{"compound": "Rb2GdCl5", "space_group": "Pnma, orthorhombic", "method": "r2SCAN+rVV10", "magnetisation μ0M [T]": 0.36}
{"compound": "KPuTeSe", "space_group": "R3m", "method": "r2SCAN+rVV10", "magnetisation μ0M [T]": 0.44}
{"compound": "La3RuGe", "space_group": "Pm, monoclinic", "method": "r2SCAN", "magnetisation μ0M [T]": 0.016, "spin polarization at the Fermi level [%]": 2}
{"compound": "Ni5P", "space_group": "C2/m", "method": "r2SCAN", "magnetisation μ0M [T]": 0.083, "spin polarization at the Fermi level [%]": -23}